{"formula": "tetragonal Tl2HgSnTe4", "sg": "#121", "case": "(100) face", "xc": "r²SCAN+rVV10", "γ_surf [J/m²]": 0.32}
{"formula": "Ca2HfO4", "sg": "Pbam", "case": "(111) surface", "xc": "r2SCAN", "γ_surf [J/m²]": 1.20}
{"formula": "perovskite GdCrO3", "case": "(121) face", "xc": "r2SCAN", "γ_surf [J/m²]": 1.64}
{"formula": "tetragonal Os3PtAl4", "sg": "#123", "case": "(110) face", "xc": "r2SCAN", "γ_surf [J/m²]": 2.30}
{"formula": "cubic MnIr7", "sg": "#225", "case": "(211) face", "xc": "r2SCAN", "γ_surf [J/m²]": 2.88}
{"formula": "triclinic Mn16SnSi15O48", "sg": "#1", "case": "(11-1) face", "xc": "r²SCAN+U", "γ_surf [J/m²]": 0.84}
{"formula": "tetragonal Hf3Si", "sg": "#86", "case": "(210) face", "xc": "r²SCAN+rVV10", "γ_surf [J/m²]": 2.40}
{"formula": "La4Bi2Te", "sg": "I-42d", "case": "(213) surface", "xc": "r2SCAN", "γ_surf [J/m²]": 0.81}
{"formula": "orthorhombic CsCaBr3", "sg": "#62", "case": "(210) face", "xc": "r²SCAN+rVV10", "γ_surf [J/m²]": 0.27}
{"formula": "W", "sg": "Pm-3n", "case": "(210) surface", "xc": "r2SCAN", "γ_surf [J/m²]": 3.72, "measured": "W (Im-3m): mean surface energy = 2.9 J/m² (crystal-vapour)"}
{"formula": "monoclinic Hg8Cd7PdO16", "sg": "#12", "case": "(20-1) face", "xc": "PBEsol", "γ_surf [J/m²]": 0.33}
{"formula": "cubic MgAg2Cd", "sg": "#225", "case": "(331) face", "xc": "r2SCAN", "remark": "perhaps lowered by a distortion", "γ_surf [J/m²]": 0.97}
{"formula": "tetragonal HfNi12Ga3", "sg": "#123", "case": "(113) face", "xc": "r2SCAN", "γ_surf [J/m²]": 2.12}
{"formula": "hexagonal Ti4GeN3", "sg": "#194", "case": "(10-12) face", "xc": "r²SCAN+rVV10", "γ_surf [J/m²]": 2.23}
{"formula": "Th(TeO3)2", "sg": "P21/c", "case": "(10-2) surface", "xc": "r2SCAN", "γ_surf [J/m²]": 0.56}
{"formula": "monoclinic B4C", "sg": "#8", "case": "(021) face", "xc": "r²SCAN+rVV10", "remark": "may be polar", "γ_surf [J/m²]": 3.65}
{"formula": "monoclinic SrCaN2", "sg": "#12", "case": "(100) face", "xc": "r2SCAN", "γ_surf [J/m²]": 0.64}
{"formula": "hexagonal Y3Ni2In3", "sg": "#189", "case": "(10-11) face, no spin", "xc": "r2SCAN", "γ_surf [J/m²]": 1.21}
{"formula": "rhombohedral Hf6InN", "sg": "#148", "case": "(21-31) face", "xc": "r2SCAN", "γ_surf [J/m²]": 1.87}
{"formula": "trigonal Ca7GaRu16O48", "sg": "#162", "case": "(0001) face", "xc": "r2SCAN", "γ_surf [J/m²]": 0.79}
{"formula": "cubic La3Pd6Al2", "sg": "#229", "case": "(100) face", "xc": "r2SCAN", "γ_surf [J/m²]": 1.19}
{"formula": "orthorhombic NaLuCl4", "sg": "#60", "case": "(010) face", "xc": "r2SCAN", "γ_surf [J/m²]": 0.18}
{"formula": "cubic Nb4Ga2C", "sg": "#216", "case": "(211) face", "xc": "r2SCAN", "γ_surf [J/m²]": 2.34}
{"formula": "tetragonal LiAlSe2", "sg": "#122", "case": "(110) face", "xc": "r²SCAN+rVV10", "γ_surf [J/m²]": 0.65}
{"formula": "orthorhombic BaY2NiO5", "sg": "#71", "case": "(011) face", "xc": "r2SCAN", "γ_surf [J/m²]": 1.07}
{"formula": "monoclinic Sc11InAl12N24", "sg": "#6", "case": "(11-1) face", "xc": "r2SCAN", "γ_surf [J/m²]": 1.85}
{"formula": "cubic TiRh2Be", "sg": "#225", "case": "(311) face", "xc": "r2SCAN", "γ_surf [J/m²]": 2.80}
{"formula": "Bi3MnNb12O36", "sg": "P1", "case": "(120) surface", "xc": "r2SCAN", "remark": "perhaps lowered by a distortion", "γ_surf [J/m²]": 0.95}
{"formula": "hexagonal TiNb2AlB8", "sg": "#191", "case": "(0001) face", "xc": "r2SCAN", "γ_surf [J/m²]": 1.34}
{"formula": "Lu3TaO7", "sg": "C2221", "case": "(011) surface", "xc": "r2SCAN", "γ_surf [J/m²]": 1.01}
{"formula": "hexagonal Lu4AlN3", "sg": "#194", "case": "(10-13) face", "xc": "r²SCAN+rVV10", "remark": "perhaps lowered by a distortion", "γ_surf [J/m²]": 1.97}
{"formula": "tetragonal Nb5Si2As", "sg": "#140", "case": "(112) face", "xc": "r2SCAN", "γ_surf [J/m²]": 2.09}